Calculated properties

Q: What does harmonic transition-state theory on r²SCAN+rVV10//rev-vdW-DF2 give for the reaction IrCl(CO)3* → IrCl(CO)2* + CO* on Si-terminated IrSi(011) (axes b < a < c) precovered with 3.8 N(CH3)2 per nm² (periodic surface cell of 1.57 square nanometres) (remark: the same calculation in rev-vdW-DF2 missed its lab check on clean surfaces' barriers; it may split as it lands; the saddle has no imaginary mode on a rigid slab; may be too fast, as any rise to the separated fragments isn't counted)?
A: The log10 of the forward rate coefficient in s⁻¹ at 200 °C is 12.4, the log10 of the forward rate coefficient in s⁻¹ at 300 °C is 12.3 and the log10 of the forward rate coefficient in s⁻¹ at 400 °C is 12.3.

Q: What does harmonic transition-state theory on rev-vdW-DF2 give for the reaction Si3H8* → SiH3SiHSiH3* + H* on Si-terminated NbSi2(10-12) precovered with 9.1 Cl per nm² (1.53 nm² cell) (remark: this method missed its lab check on clean surfaces' barriers; the surface itself rearranges; an adsorbed state may be short-lived; it may split as it lands; the layer has a lower arrangement that the search missed; the barrier may be too high, as the path starts above the reactants' lowest state; the layer rearranges into a higher form than its reference, and a lower one may exist; the search may have missed a lower arrangement of the layer; may include a further rebuilding of the surface)?
A: The log10 of the forward rate coefficient in s⁻¹ at 200 °C is -10.6, the log10 of the forward rate coefficient in s⁻¹ at 300 °C is -6.8 and the log10 of the forward rate coefficient in s⁻¹ at 400 °C is -4.0.

Q: What does harmonic transition-state theory on rev-vdW-DF2 give for the reaction SiHOC(CH3)(CHC(CH3)(O))* → acac* + SiH* on Ir(100) (acac: acetylacetonate) (remark: this method missed its lab check on barriers)?
A: The log10 of the forward rate coefficient in s⁻¹ at 200 °C is 9.8, the log10 of the forward rate coefficient in s⁻¹ at 300 °C is 10.4, the log10 of the forward rate coefficient in s⁻¹ at 400 °C is 10.7 and the log10 of the reverse rate constant in s⁻¹ at 300 °C, per site at unit coverages is 5.4.

Task: estimate the harmonic transition-state theory on r²SCAN+rVV10//rev-vdW-DF2 result for the elementary step *MoOCl → *MoCl + *O on tetragonal-phase MoSi2(110) with mixed Mo/Si termination (remark: the same calculation in rev-vdW-DF2 missed its lab check on barriers; the saddle has no imaginary mode on a rigid slab).
Answer: log10 of the forward rate coefficient in s⁻¹ at 200 °C -2.6, log10 of the forward rate coefficient in s⁻¹ at 300 °C 0.1, log10 of the forward rate coefficient in s⁻¹ at 400 °C 2.0 and log10 of the reverse rate constant in s⁻¹ at 300 °C, per site at unit coverages 6.6

Task: estimate the harmonic transition-state theory on optB88-vdW//rev-vdW-DF2 result for the reaction Ru(Me-amd)2(CO)2* → Ru(CH3NC(CH3)NCH2)(Me-amd)(CO)2* + H* on Al-terminated RuAl(100) precovered with 4.3 C2H5 per nm² (1.61 nm² cell, Me-amd: N,N'-dimethylacetamidinate) (remark: the same calculation in rev-vdW-DF2 missed its lab check on clean surfaces' barriers; may be too fast, as any rise to the separated fragments isn't counted).
Answer: log10 of the forward rate coefficient in s⁻¹ at 200 °C -5.7, log10 of the forward rate coefficient in s⁻¹ at 300 °C -3.1, log10 of the forward rate coefficient in s⁻¹ at 400 °C -1.3 and log10 of the reactive sticking probability at 300 °C, assuming no blocking by the layer -12.6

Task: estimate the harmonic transition-state theory on optB88-vdW//rev-vdW-DF2 result for the reaction Co(CO)2* → Co(CO)* + CO* on Al/Co-terminated CoAl(110) precovered with 5.5 AlCl per nm² (0.91 nm² cell) (remark: the same calculation in rev-vdW-DF2 missed its lab check on clean surfaces' barriers; the layer rearranges into a higher form than its reference, and a lower one may exist; no saddle, as the path falls straight to the products).
Answer: log10 of the forward rate coefficient in s⁻¹ at 200 °C 12.2, log10 of the forward rate coefficient in s⁻¹ at 300 °C 12.2 and log10 of the forward rate coefficient in s⁻¹ at 400 °C 12.3

Task: estimate the harmonic transition-state theory on r²SCAN+rVV10//rev-vdW-DF2 result for the reaction Rh(EtCp)(cod)* → Rh(cod)* + (EtCp)* on Rh(111) precovered with 7.6 O per nm² (1.57 nm² cell, cod: 1,5-cyclooctadiene) (remark: the same calculation in rev-vdW-DF2 missed its lab check on clean surfaces' barriers; includes a transfer of charge that depends on the cell, and is probably overstated; the layer has a lower arrangement that the search missed; the layer rearranges into a higher form than its reference, and a lower one may exist; the search may have missed a lower arrangement of the layer; the saddle is mainly another motion than the bond's breaking; the slab's lower magnetic state isn't used; may be too fast, as any rise to the separated fragments isn't counted).
Answer: log10 of the forward rate coefficient in s⁻¹ at 200 °C 2.2, log10 of the forward rate coefficient in s⁻¹ at 300 °C 3.9 and log10 of the forward rate coefficient in s⁻¹ at 400 °C 5.1

Task: estimate the harmonic transition-state theory on rev-vdW-DF2 result for the reaction Hf(cyclo[CCHCHCHCH])(CH3)2(Cp)* → Hf(CH3)2(Cp)* + cyclo[CCHCHCHCH]* on Hf/N-terminated HfN(100) (remark: this method missed its lab check on barriers; a much lower path may exist).
Answer: log10 of the forward rate coefficient in s⁻¹ at 200 °C -12.5, log10 of the forward rate coefficient in s⁻¹ at 300 °C -8.1, log10 of the forward rate coefficient in s⁻¹ at 400 °C -5.0 and log10 of the reverse rate constant in s⁻¹ at 300 °C, per site at unit coverages -6.7

Q: What does harmonic transition-state theory on RPBE//rev-vdW-DF2 give for the reaction CO* → C* + O* on Si-terminated Mo3Si(110) precovered with 3.0 CO per nm² (periodic surface cell of 1.35 square nanometres)?
A: The log10 of the forward rate coefficient in s⁻¹ at 200 °C is -9.2, the log10 of the forward rate coefficient in s⁻¹ at 300 °C is -5.5, the log10 of the forward rate coefficient in s⁻¹ at 400 °C is -2.9 and the log10 of the reverse rate constant in s⁻¹ at 300 °C, per site at unit coverages is 2.0.

Q: What does harmonic transition-state theory on RPBE//rev-vdW-DF2 give for the reaction vtms* → Si(CH3)2(CHCH2)* + CH3* on Al/Cu-terminated η2-CuAl(001) (axes b < c < a) (vtms: vinyltrimethylsilane, SiC5H12)?
A: The log10 of the forward rate coefficient in s⁻¹ at 200 °C is -5.9, the log10 of the forward rate coefficient in s⁻¹ at 300 °C is -2.7, the log10 of the forward rate coefficient in s⁻¹ at 400 °C is -0.4, the log10 of the reverse rate constant in s⁻¹ at 300 °C, per site at unit coverages is -3.1 and the log10 γ at 300 °C, γ = reaction probability per gas-surface collision is -15.2.

Task: estimate the harmonic transition-state theory on optB88-vdW//rev-vdW-DF2 result for H abstraction from CH3CH2OH* to give CH2CH2OH* and H* on Mo(110) bearing 1.7 PhEt per nm² (1.75 nm² cell, PhEt: ethylbenzene) (remark: the same calculation in rev-vdW-DF2 missed its lab check on clean surfaces' barriers; the search may have missed a lower arrangement of the layer).
Answer: log10 of the forward rate coefficient in s⁻¹ at 200 °C 4.9, log10 of the forward rate coefficient in s⁻¹ at 300 °C 6.1, log10 of the forward rate coefficient in s⁻¹ at 400 °C 6.9 and log10 of the reverse rate constant in s⁻¹ at 300 °C, per site at unit coverages 2.5

Task: estimate the harmonic transition-state theory on RPBE//rev-vdW-DF2 result for the reaction SiH2I2* → SiH2I* + I* on Si-terminated PtSi(011) (axes b < a < c) precovered with 6.3 I per nm² (periodic surface cell of 1.58 square nanometres) (remark: the surface itself rearranges; the barrier may be too high, as the path starts above the reactants' lowest state; the layer rearranges into a higher form than its reference, and a lower one may exist; the reactant is unbound in this method, so this means little).
Answer: log10 of the forward rate coefficient in s⁻¹ at 200 °C -17.1, log10 of the forward rate coefficient in s⁻¹ at 300 °C -12.0 and log10 of the forward rate coefficient in s⁻¹ at 400 °C -8.5

Task: estimate the harmonic transition-state theory on r²SCAN+rVV10//rev-vdW-DF2 result for the elementary step CH2CHCCH* + * → CHCHCCH* + H* on NiAl(100) with Al termination (remark: the same calculation in rev-vdW-DF2 missed its lab check on barriers).
Answer: log10 of the forward rate coefficient in s⁻¹ at 200 °C 1.5, log10 of the forward rate coefficient in s⁻¹ at 300 °C 3.6, log10 of the forward rate coefficient in s⁻¹ at 400 °C 5.1, log10 of the reverse rate constant in s⁻¹ at 300 °C, per site at unit coverages 3.3 and log10 γ at 300 °C, γ = reaction probability per gas-surface collision 0.0

Q: What does harmonic transition-state theory on r²SCAN+rVV10//rev-vdW-DF2 give for the reaction Ru(EtCp)2* → Ru(EtCp)* + (EtCp)* on Ru(10-15) precovered with 11.8 H per nm² (periodic surface cell of 1.69 square nanometres) (remark: the same calculation in rev-vdW-DF2 missed its lab check on clean surfaces' barriers; an adsorbate's ring lies on the surface, and has nearly left its metal; an adsorbed state may be short-lived; may be too fast, as any rise to the separated fragments isn't counted)?
A: The log10 of the forward rate coefficient in s⁻¹ at 200 °C is 7.4, the log10 of the forward rate coefficient in s⁻¹ at 300 °C is 8.4 and the log10 of the forward rate coefficient in s⁻¹ at 400 °C is 9.1.

Q: What does harmonic transition-state theory on r²SCAN+rVV10//rev-vdW-DF2 give for the reaction Sc(Me-amd)Cp2* → ScCp2* + Me-amd* on Al/Sc-terminated Al3Sc(111) precovered with 2.5 CH3CH(CH2)CH3 per nm² (2.03 nm² cell, Me-amd: N,N'-dimethylacetamidinate) (remark: the same calculation in rev-vdW-DF2 missed its lab check on clean surfaces' barriers; the barrier may be far too high, as the path may not begin at the reactant's lowest pose; may be too fast, as any rise to the separated fragments isn't counted)?
A: The log10 of the forward rate coefficient in s⁻¹ at 200 °C is -14.9, the log10 of the forward rate coefficient in s⁻¹ at 300 °C is -10.5, the log10 of the forward rate coefficient in s⁻¹ at 400 °C is -7.4 and the log10 of the reactive sticking probability at 300 °C, assuming no blocking by the layer is -18.4.

Task: estimate the harmonic transition-state theory on rev-vdW-DF2 result for the reaction SiH3N(C(CH3)(NCH(CH3)2))(CH(CH3)2)* → SiH2N(C(CH3)(NCH(CH3)2))(CH(CH3)2)* + H* on Ni/Si-terminated NiSi(111) (remark: this method missed its lab check on barriers; a lower, chelated state may have been missed).
Answer: log10 of the forward rate coefficient in s⁻¹ at 200 °C 10.8, log10 of the forward rate coefficient in s⁻¹ at 300 °C 11.1 and log10 of the forward rate coefficient in s⁻¹ at 400 °C 11.3

Task: estimate the harmonic transition-state theory on optB88-vdW//rev-vdW-DF2 result for the reaction TiCpCl3* → TiCl3* + (Cp)* on Si-terminated C54-TiSi2(111) precovered with 3.7 N(CH3)2 per nm² (periodic surface cell of 1.36 square nanometres) (remark: the same calculation in rev-vdW-DF2 missed its lab check on clean surfaces' barriers; the surface itself rearranges; the layer rearranges into a higher form than its reference, and a lower one may exist; a lower path may have been missed; only an estimate, as no saddle converged; may be too fast, as any rise to the separated fragments isn't counted).
Answer: log10 of the forward rate coefficient in s⁻¹ at 200 °C -20.3, log10 of the forward rate coefficient in s⁻¹ at 300 °C -14.5, log10 of the forward rate coefficient in s⁻¹ at 400 °C -10.5 and log10 of the reactive sticking probability at 300 °C, assuming no blocking by the layer -24.1

Task: estimate the harmonic transition-state theory on r²SCAN+rVV10//rev-vdW-DF2 result for the reaction Ni(CH2CHCH2)(Cp)* + H* → Ni(Cp)* + CH3CHCH2* on Ni-terminated δ-Ni2Si(100) (axes b < a < c) precovered with 7.6 H per nm² (periodic surface cell of 1.05 square nanometres) (remark: the same calculation in rev-vdW-DF2 missed its lab check on clean surfaces' barriers; the layer rearranges into a higher form than its reference, and a lower one may exist; an adsorbate's ring lies on the surface, and has nearly left its metal; the barrier may be too low, as DFT didn't follow the whole path; DFT didn't follow the whole path; may be too fast, as any rise to the separated fragments isn't counted).
Answer: base-10 logarithm of the per-site forward rate constant in s⁻¹ at 200 °C and unit coverages 3.6, base-10 logarithm of the per-site forward rate constant in s⁻¹ at 300 °C and unit coverages 5.2 and base-10 logarithm of the per-site forward rate constant in s⁻¹ at 400 °C and unit coverages 6.4

Task: estimate the harmonic transition-state theory on optB88-vdW//rev-vdW-DF2 result for the loss of one I atom from adsorbed SiI3 to the Si/Ti-terminated Ti5Si3(0001) surface, leaving SiI2* and I* (remark: the same calculation in rev-vdW-DF2 missed its lab check on barriers; the program warned about an electronic state; the barrier may be far too high, as the path may not begin at the reactant's lowest pose; no saddle, as the path falls straight to the products; further bonds break past the saddle).
Answer: log10 of the forward rate coefficient in s⁻¹ at 200 °C 9.8, log10 of the forward rate coefficient in s⁻¹ at 300 °C 10.4, log10 of the forward rate coefficient in s⁻¹ at 400 °C 10.8 and log10 of the reverse rate constant in s⁻¹ at 300 °C, per site at unit coverages -2.4

Task: estimate the harmonic transition-state theory on rev-vdW-DF2 result for the reaction Sc(N(CH3)2)2* → Sc(CH3NCH2)(N(CH3)2)* + H* on Sc/Si-terminated ScSi(010) (axes c < a < b) (remark: this method missed its lab check on barriers; the barrier may be too low, as DFT didn't follow the whole path).
Answer: log10 of the forward rate coefficient in s⁻¹ at 200 °C 8.7, log10 of the forward rate coefficient in s⁻¹ at 300 °C 9.4, log10 of the forward rate coefficient in s⁻¹ at 400 °C 10.0 and log10 of the reverse rate constant in s⁻¹ at 300 °C, per site at unit coverages 3.7

Task: estimate the harmonic transition-state theory on optB88-vdW//rev-vdW-DF2 result for cobalt–ligand bond scission Co(CH3N(CH3)CH2CHN(CH3)CH3)Cl2* → CoCl2* + CH3N(CH3)CH2CHN(CH3)CH3* on Co/Si-terminated CoSi2(110) (remark: the same calculation in rev-vdW-DF2 missed its lab check on barriers; the barrier may be too low, as DFT didn't follow the whole path).
Answer: log10 of the forward rate coefficient in s⁻¹ at 200 °C 8.9, log10 of the forward rate coefficient in s⁻¹ at 300 °C 9.7, log10 of the forward rate coefficient in s⁻¹ at 400 °C 10.3 and log10 of the reverse rate constant in s⁻¹ at 300 °C, per site at unit coverages 2.7

Task: estimate the harmonic transition-state theory on RPBE//rev-vdW-DF2 result for the reaction Cu(P(CH3)3)(Cp)* → Cu(P(CH3)3)* + (Cp)* on Al-terminated θ-CuAl2(001) precovered with 16.4 H per nm² (periodic surface cell of 1.83 square nanometres) (remark: the surface itself rearranges; the layer rearranges into a higher form than its reference, and a lower one may exist; the saddle has no imaginary mode on a rigid slab; may include a further rebuilding of the surface; may be too fast, as any rise to the separated fragments isn't counted; the reactant is unbound in this method, so this means little).
Answer: log10 of the forward rate coefficient in s⁻¹ at 200 °C 13.0, log10 of the forward rate coefficient in s⁻¹ at 300 °C 13.1 and log10 of the forward rate coefficient in s⁻¹ at 400 °C 13.1

Task: estimate the harmonic transition-state theory on rev-vdW-DF2 result for the reaction AlH(hfac)* → AlH* + hfac* on Cu(111) (hfac: hexafluoroacetylacetonate) (remark: this method missed its lab check on barriers; a much lower path may exist).
Answer: log10 of the forward rate coefficient in s⁻¹ at 200 °C -13.1, log10 of the forward rate coefficient in s⁻¹ at 300 °C -8.6, log10 of the forward rate coefficient in s⁻¹ at 400 °C -5.4 and log10 of the reverse rate constant in s⁻¹ at 300 °C, per site at unit coverages 6.1

Task: estimate the harmonic transition-state theory on r²SCAN+rVV10//rev-vdW-DF2 result for the reaction AlH2(EtCp)* → AlH(EtCp)* + H* on Al-terminated Ni2Al3(10-11) (remark: the same calculation in rev-vdW-DF2 missed its lab check on barriers; an adsorbate's ring lies on the surface, and has nearly left its metal).
Answer: log10 of the forward rate coefficient in s⁻¹ at 200 °C 9.7, log10 of the forward rate coefficient in s⁻¹ at 300 °C 10.7 and log10 of the forward rate coefficient in s⁻¹ at 400 °C 11.5